First-principles data

According to harmonic transition-state theory on optB88-vdW//rev-vdW-DF2, the reaction Ru(cymene)(chd)* → Ru(cyclo[CH2CHCHCHCHCH])(cymene)* + H* on Ru(0001) (chd: 1,3-cyclohexadiene, cymene: p-cymene) (remark: the same calculation in rev-vdW-DF2 missed its lab check on barriers) has a log10 of the forward rate constant in s⁻¹ (200 °C) of 6.3, a log10 of the forward rate constant in s⁻¹ (300 °C) of 7.5, a log10 of the forward rate constant in s⁻¹ (400 °C) of 8.4, a log10 of the backward rate constant in s⁻¹ (300 °C, per site at unit coverages) of -13.9 and a log10 of the reaction probability per collision from the gas (300 °C) of 0.0.
At the harmonic transition-state theory on optB88-vdW//rev-vdW-DF2 level, the decomposition of the MoH adsorbate to Mo and H adatoms on molybdenum (110) (remark: the same calculation in rev-vdW-DF2 missed its lab check on barriers) shows a log10 of the forward rate constant in s⁻¹ (200 °C) of 12.0, a log10 of the forward rate constant in s⁻¹ (300 °C) of 12.2, a log10 of the forward rate constant in s⁻¹ (400 °C) of 12.4 and a log10 of the backward rate constant in s⁻¹ (300 °C, per site at unit coverages) of 10.7.
According to harmonic transition-state theory on optB88-vdW//rev-vdW-DF2, the reaction Rh(CH2CHCCH2)(Cp)* → Rh(Cp)* + CH2CHCCH2* on Rh(211) (remark: the same calculation in rev-vdW-DF2 missed its lab check on barriers) has a log10 of the forward rate constant in s⁻¹ (200 °C) of 12.4, a log10 of the forward rate constant in s⁻¹ (300 °C) of 12.5, a log10 of the forward rate constant in s⁻¹ (400 °C) of 12.5 and a log10 of the backward rate constant in s⁻¹ (300 °C, per site at unit coverages) of 11.0.
According to harmonic transition-state theory on RPBE//rev-vdW-DF2, the surface reaction CH3CHC(O)CHCHCHCH(ads) + O(ads) → CH3CHC(O)CHCHCHC(ads) + OH(ads) on Ir(111) has a log10 of the forward rate constant in s⁻¹ (200 °C, per site at unit coverages) of -0.3, a log10 of the forward rate constant in s⁻¹ (300 °C, per site at unit coverages) of 2.2, a log10 of the forward rate constant in s⁻¹ (400 °C, per site at unit coverages) of 4.0 and a log10 of the backward rate constant in s⁻¹ (300 °C, per site at unit coverages) of 3.4.